| crystal | symmetry | case | functional | remark | result |
|---|---|---|---|---|---|
| TiTl2 | C2/m, monoclinic | - | optB86b-vdW | - | cell volume per atom 23.0 Å3/atom |
| VSe (vanadium(II) selenide) | R-3m, rhombohedral | - | HSE06 hybrid DFT | - | calculated min. direct gap 2.47 eV |
| NbCoB | Pmmn, orthorhombic | - | r2SCAN meta-GGA | - | site magnetic moment (max.) 1.22 Bohr magnetons; magnetic polarization J 0.00 T; Fermi-level spin polarization magnitude 0.00 %; E(lowest non-FM order) − E(FM) -8 meV per magnetic atom |
| MnF4 (manganese(IV) fluoride) | Cmce, orthorhombic | - | r2SCAN+U | - | crystal density 3.72 g cm⁻³; energy relative to competing phases 57 meV atom⁻¹ |
| Cu2SnPS4F | P21/c, monoclinic | - | r2SCAN+rVV10 | - | crystal density 4.21 g cm⁻³; energy relative to competing phases 47 meV atom⁻¹; cohesive energy per atom 3.86 eV per atom |
| MnBe4Al | P63mc, hexagonal | - | r2SCAN meta-GGA | - | cell volume per atom 9.5 Å3/atom |
| TiMoMn2 | Fm-3m, cubic | - | r2SCAN meta-GGA | - | elastic shear modulus 121 GPa; elastic modulus 311 GPa |
| Cr2NbO6 | Pc, monoclinic | - | r2SCAN+U | the magnetic order is undecided | site magnetic moment (max.) 2.41 Bohr magnetons; magnetic polarization J 0.62 T; Fermi-level spin polarization magnitude 100 %; E(lowest non-FM order) − E(FM) 0.0 meV per magnetic atom |
| MgBeWMoN4 | R3m, rhombohedral | - | r2SCAN meta-GGA | - | crystal density 8.23 g cm⁻³; energy relative to competing phases 51 meV atom⁻¹; cohesive energy per atom 5.73 eV per atom |
| Mg2InO4 | Fd-3m, cubic | - | r2SCAN meta-GGA | - | E_form -2.13 eV per atom |
| K2LiTa3O9 | Cmmm, orthorhombic | - | r2SCAN meta-GGA | - | crystal density 6.82 g cm⁻³; energy relative to competing phases 49 meV atom⁻¹; cohesive energy per atom 6.37 eV per atom |
| CuMnGaO4 | Imma | - | r2SCAN+rVV10 | - | net spin moment 0.43 μB per atom |
| BaNi2SiO6 | P2/c, monoclinic | - | r2SCAN+U | - | cell volume per atom 12.6 Å3/atom |
| CaCrSb | P4/nmm, tetragonal | gap: HSE06, wavelength: 589, thickness: 500 | r2SCAN+rVV10 with independent particles and HSE06's gap, at long wavelengths | - | independent-particle refractive index in the long-wavelength limit 3.57; long-wavelength birefringence in the independent-particle approximation 0.114 |
| Na2CuO2 | Cmc21 | - | HSE06 hybrid DFT | - | calculated min. direct gap 2.49 eV; crystal density 3.84 g cm⁻³; energy relative to competing phases -7 meV atom⁻¹ |
| Ag3RuCl6 | R3, rhombohedral | - | r2SCAN+rVV10 | - | calculated E_g 0.45 eV |